First-principles data

[HSE06 ΔSCF on r2SCAN geometries] underdense amorphous InGaZnO4 of density 4.75 g/cm³, Zn atom (neighbours O at 1.85 and 1.96 Å; H at 1.55 Å; nearest metal In at 3.24 Å; 1.55 Å from the defect) at interstitial H (charge -1; as H on metal; nearest metals Zn at 1.6 Å, In at 2.5 Å, Zn at 2.7 Å, Zn at 3.0 Å and In at 3.1 Å) (remark: not checked against measurements; a learned potential made the glass; usually not the lowest form at this charge; includes a lasting rearrangement of the glass; without the cell's charged background, about 0.2 eV higher per unit of positive charge): Zn 2p XPS binding energy shift vs. the mean over Zn atoms in the defect-free film = 0.69 eV
[r2SCAN ΔSCF] indium zinc oxide (amorphous, 1 In per 3 Zn), Zn atom (neighbours O at 1.94, 1.96, 1.98 and 2.02 Å; nearest metal Zn at 2.92 Å), defect-free, quenched sample 2 (remark: not checked against measurements; a learned potential made the glass): Zn 2p XPS binding energy shift vs. the mean over Zn atoms in the defect-free film = 0.12 eV
[r2SCAN ΔSCF] amorphous In-Ga-Zn oxide (In:Ga:Zn = 1:1:2), Zn atom (with a share of the trapped electrons; neighbours O at 1.96, 1.99 and 2.48 Å; nearest metal Zn at 2.40 Å; 1.63 Å from the defect) at an O vacancy (charge 0; the missing O was bonded to 1 In, 1 Ga and 2 Zn; nearest metals Zn at 1.6 Å, Zn at 1.7 Å, In at 2.1 Å, Ga at 2.9 Å and Ga at 3.7 Å) (remark: not checked against measurements; a learned potential made the glass; includes a lasting rearrangement of the glass): Zn 2p XPS binding energy shift vs. the mean over Zn atoms in the defect-free film = 0.14 eV
[r2SCAN ΔSCF] a-In–Ga–Zn–O with cation ratio In:Ga:Zn = 2:1:1, Zn atom (neighbours O at 1.89, 1.94 and 1.98 Å; H at 1.67 Å; nearest metal Zn at 2.99 Å; 1.67 Å from the defect) at an O vacancy holding one H (charge -1; as H on metal; the missing O was bonded to 3 In and 1 Zn; nearest metals Zn at 1.8 Å, In at 2.2 Å, In at 2.7 Å, In at 2.8 Å and In at 3.4 Å) (remark: not checked against measurements; a learned potential made the glass; it may ionize in a larger cell; metals trap two of the electrons, and in HSE06 such forms are almost never as stable as charge +1; without the cell's charged background, about 0.2 eV higher per unit of positive charge): Zn 2p XPS binding energy shift vs. the mean over Zn atoms in the defect-free film = 0.31 eV
[HSE06 ΔSCF on r2SCAN geometries] amorphous In-Zn oxide (In:Zn = 1:5), Zn atom (neighbours O at 1.87, 1.94, 1.94 and 2.08 Å; nearest metal Zn at 2.68 Å), defect-free, quenched sample 1 (remark: not checked against measurements; a learned potential made the glass): Zn 2p XPS binding energy shift vs. the mean over Zn atoms in the defect-free film = -0.21 eV